tetragonal Ta$_2$V$_5$ (#139), with the lattice vectors of Ta$_2$Nb$_5$ / DFT (PBEsol) / calculated energy band gap 0.00 eV
trigonal YTi$_2$N$_3$ (#164) / DFT (r2SCAN) / volume per atom 10.9 Å^3/atom
RhPt5 (Cmmm), +3% biaxial strain in the (010) plane, other dimensions held / MACE-MPA-0 (machine-learned potential) (remark: without LO-TO splitting) / highest phonon wavenumber at q = 0 (without LO–TO splitting) 157 1/cm
SrMg2Sn2 (I4/mmm), +1.2% uniaxial strain along [110] / MACE-MPA-0 (machine-learned potential) / volume per atom 28.4 Å^3/atom
rhombohedral ordered In$_{0.75}$Ga$_{0.25}$Sb$_{0.25}$As$_{0.75}$ (#160) / HSEsol+SOC / calculated energy band gap 0.00 eV
rhombohedral CsRbSrS$_2$O$_8$ (#160), with the lattice vectors of CsRbSrSe$_2$O$_8$ / r2SCAN+D3(BJ) (remark: without LO-TO splitting) / highest phonon wavenumber at q = 0 (without LO–TO splitting) 1161 1/cm
tetragonal HfAu$_5$Al (#123) / HSE12s / calculated energy band gap 0.00 eV
ZnTeO4 (P2/c), at 4 GPa / PET-OMat-S+D3(BJ) (machine-learned potential) / minimum optical phonon frequency ω$_{min}$ at the Γ point (imaginary modes negative) 125.2 1/cm
cubic AgTlInAlF$_6$ (#216) / LAK / E$_{form}$ -2.74 eV atom⁻¹
MnAl2S2Se2 (P1) / PET-OMat-S (machine-learned potential) / largest normal-mode wavenumber at the simulation cell's Brillouin-zone center 406.7 1/cm
NbFeCoSi (F-43m) / BEEF-vdW / volume per atom 12.7 Å^3/atom
orthorhombic Au$_3$Ag (#25) / DFT (r2SCAN) (remark: without LO-TO splitting) / highest phonon wavenumber at q = 0 (without LO–TO splitting) 150 1/cm
Ba2In (I4/mcm) / OFR2 / near-Fermi-level density of states (DOS, window half-width ≈ 0.2 eV) 0.974 states/eV per atom
211 MAX phase vanadium aluminium carbide / SOGGA / near-Fermi-level density of states (DOS, window half-width ≈ 0.2 eV) 0.542 states/eV per atom
tetragonal MgScV$_2$N (#123) / r2SCAN+SOC / volume per atom 14.2 Å^3/atom
orthorhombic LaPd$_2$Al (#59) / DFT (PBEsol) / minimum optical phonon frequency ω$_{min}$ at the Γ point (imaginary modes negative) 71.43 1/cm / electron-phonon coupling constant λ 0.333 / conduction-electron mean free path at 300 K 7.272 nm